crystal; space group; method; result
Rh₂TaIn; P4/mmm, no. 123; DFT-r2SCAN; "mean Bader atomic volume of rhodium 17.8 Å3; mean Bader atomic volume of tantalum 13.4 Å3; mean Bader atomic volume of indium 15.4 Å3"
BaAuAs2; Cmcm; r²SCAN+rVV10; "mean Bader atomic volume of barium 26.3 Å3; mean Bader atomic volume of gold 23.4 Å3; mean Bader atomic volume of arsenic 24.6 Å3"
double perovskite Ba₂EuSbO₆; -; DFT-r2SCAN; "mean Bader atomic volume of barium 23.4 Å3; mean Bader atomic volume of europium 14.2 Å3; mean Bader atomic volume of antimony 8.8 Å3; mean Bader atomic volume of oxygen 14.1 Å3"
NaSrTbCl₆; P3̄1c, no. 163; r²SCAN+rVV10; "mean Bader atomic volume of sodium 8.9 Å3; mean Bader atomic volume of strontium 19.2 Å3; mean Bader atomic volume of terbium 15.5 Å3; mean Bader atomic volume of chlorine 34.9 Å3"
Sc2V4Ga3N3; C2/c; DFT-r2SCAN; "mean Bader atomic volume of scandium 10.4 Å3; mean Bader atomic volume of vanadium 9.9 Å3; mean Bader atomic volume of gallium 19.8 Å3; mean Bader atomic volume of nitrogen 10.9 Å3"
vacancy-ordered double perovskite Cs₂CrI₆; -; r²SCAN+U+rVV10; "mean Bader atomic volume of cesium 37.8 Å3; mean Bader atomic volume of chromium 11.5 Å3; mean Bader atomic volume of iodine 45.8 Å3"
Sr3B2N4; Immm; DFT-r2SCAN; "mean Bader atomic volume of strontium 18.2 Å3; mean Bader atomic volume of boron 3.7 Å3; mean Bader atomic volume of nitrogen 20.6 Å3"
LaNi₁₂B₆; Cmc2₁, no. 36; DFT-r2SCAN; "mean Bader atomic volume of lanthanum 19.6 Å3; mean Bader atomic volume of nickel 10.5 Å3; mean Bader atomic volume of boron 7.8 Å3"
Au₂GeTe; R3̄m, no. 166; DFT-r2SCAN; "mean Bader atomic volume of gold 22.3 Å3; mean Bader atomic volume of germanium 16.1 Å3; mean Bader atomic volume of tellurium 25.2 Å3"
C₂₁H₁₄N₂O₃; P1̄, no. 2; r²SCAN+rVV10; "mean Bader atomic volume of carbon 9.8 Å3; mean Bader atomic volume of hydrogen 6.3 Å3; mean Bader atomic volume of oxygen 15.7 Å3; mean Bader atomic volume of nitrogen 13.2 Å3"
MoNiIr; Imm2; DFT-r2SCAN; "mean Bader atomic volume of molybdenum 12.6 Å3; mean Bader atomic volume of nickel 10.9 Å3; mean Bader atomic volume of iridium 16.7 Å3"
Nb2NiPd; P4/mmm; DFT-r2SCAN; "mean Bader atomic volume of niobium 14.3 Å3; mean Bader atomic volume of nickel 14.1 Å3; mean Bader atomic volume of palladium 17.6 Å3"
Sr₂Mn(PO₄)(P₂O₇); P2₁/c, no. 14; r²SCAN+U; "mean Bader atomic volume of strontium 17.1 Å3; mean Bader atomic volume of manganese 8.1 Å3; mean Bader atomic volume of phosphorus 2.8 Å3; mean Bader atomic volume of oxygen 15.0 Å3"
ordered ScZr₀.₅Ti₀.₅P₂; P2/m, no. 10; DFT-r2SCAN; "mean Bader atomic volume of scandium 10.4 Å3; mean Bader atomic volume of zirconium 13.2 Å3; mean Bader atomic volume of titanium 10.2 Å3; mean Bader atomic volume of phosphorus 24.6 Å3"
KIn₂Br₃; I4/mmm, no. 139; r²SCAN+rVV10; "mean Bader atomic volume of potassium 21.7 Å3; mean Bader atomic volume of indium 31.8 Å3; mean Bader atomic volume of bromine 41.8 Å3"
GdAuSnTe₃; Cmcm, no. 63; r²SCAN+rVV10; "mean Bader atomic volume of gadolinium 18.2 Å3; mean Bader atomic volume of gold 24.9 Å3; mean Bader atomic volume of tin 25.4 Å3; mean Bader atomic volume of tellurium 35.1 Å3"
CaPdIn4; Pmma; DFT-r2SCAN; "mean Bader atomic volume of calcium 15.7 Å3; mean Bader atomic volume of palladium 22.3 Å3; mean Bader atomic volume of indium 26.0 Å3"
CsNiHfS₃; Cmcm, no. 63; DFT-r2SCAN; "mean Bader atomic volume of cesium 34.5 Å3; mean Bader atomic volume of nickel 12.4 Å3; mean Bader atomic volume of hafnium 12.3 Å3; mean Bader atomic volume of sulfur 27.2 Å3"
ordered LaNi₂As₀.₅P₁.₅; P4̄m2, no. 115; DFT-r2SCAN; "mean Bader atomic volume of lanthanum 19.3 Å3; mean Bader atomic volume of nickel 12.3 Å3; mean Bader atomic volume of arsenic 16.9 Å3; mean Bader atomic volume of phosphorus 17.7 Å3"
Mg₂AgAu₅; Pbam, no. 55; DFT-r2SCAN; "mean Bader atomic volume of magnesium 5.7 Å3; mean Bader atomic volume of silver 17.7 Å3; mean Bader atomic volume of gold 21.9 Å3"
Mg₄Rh₂Bi₅; P2/m, no. 10; DFT-r2SCAN; "mean Bader atomic volume of magnesium 7.1 Å3; mean Bader atomic volume of rhodium 28.3 Å3; mean Bader atomic volume of bismuth 36.1 Å3"
V₃OF₁₁; Pc, no. 7; r²SCAN+U+rVV10; "mean Bader atomic volume of vanadium 6.5 Å3; mean Bader atomic volume of oxygen 13.3 Å3; mean Bader atomic volume of fluorine 13.5 Å3"
CsPdGaF₆; P312, no. 149; DFT-r2SCAN; "mean Bader atomic volume of cesium 37.0 Å3; mean Bader atomic volume of palladium 15.9 Å3; mean Bader atomic volume of gallium 6.5 Å3; mean Bader atomic volume of fluorine 15.6 Å3"
LaTiRh₂Al; I4̄m2, no. 119; DFT-r2SCAN; "mean Bader atomic volume of lanthanum 21.7 Å3; mean Bader atomic volume of titanium 11.2 Å3; mean Bader atomic volume of rhodium 27.4 Å3; mean Bader atomic volume of aluminum 8.6 Å3"
Li₃Pb₂Br₇; Cmc2₁, no. 36; r²SCAN+rVV10; "mean Bader atomic volume of lithium 4.2 Å3; mean Bader atomic volume of lead 25.6 Å3; mean Bader atomic volume of bromine 39.3 Å3"
C8H24Br2N4; P21/c; r²SCAN+rVV10; "mean Bader atomic volume of carbon 7.8 Å3; mean Bader atomic volume of hydrogen 5.4 Å3; mean Bader atomic volume of nitrogen 12.6 Å3; mean Bader atomic volume of bromine 41.6 Å3"
CoSiF₆; R3̄, no. 148; r²SCAN+U; "mean Bader atomic volume of cobalt 9.2 Å3; mean Bader atomic volume of silicon 2.3 Å3; mean Bader atomic volume of fluorine 12.9 Å3"
Li₇SbO₆; R3, no. 146; DFT-r2SCAN; "mean Bader atomic volume of lithium 2.9 Å3; mean Bader atomic volume of antimony 9.0 Å3; mean Bader atomic volume of oxygen 16.4 Å3"
Sr₂MgPd₃As₄; P4̄m2, no. 115; DFT-r2SCAN; "mean Bader atomic volume of strontium 18.7 Å3; mean Bader atomic volume of magnesium 6.4 Å3; mean Bader atomic volume of palladium 21.2 Å3; mean Bader atomic volume of arsenic 24.7 Å3"
SrPd₄Si₄; P4₂/nmc, no. 137; DFT-r2SCAN; "mean Bader atomic volume of strontium 17.9 Å3; mean Bader atomic volume of palladium 19.0 Å3; mean Bader atomic volume of silicon 14.5 Å3"
CsCuTe; C2/m, no. 12; r²SCAN+rVV10; "mean Bader atomic volume of cesium 39.2 Å3; mean Bader atomic volume of copper 17.9 Å3; mean Bader atomic volume of tellurium 45.4 Å3"
Sc₂AlSnC; P4/mmm, no. 123; DFT-r2SCAN; "mean Bader atomic volume of scandium 11.1 Å3; mean Bader atomic volume of aluminum 10.0 Å3; mean Bader atomic volume of tin 34.3 Å3; mean Bader atomic volume of carbon 18.9 Å3"